Calculated properties

Crystal  Symmetry  Method  Formation energy [eV atom⁻¹]
Ir₂CoNiGe₈  I4/mmm  PET-OMat-S (machine-learned potential)  -0.2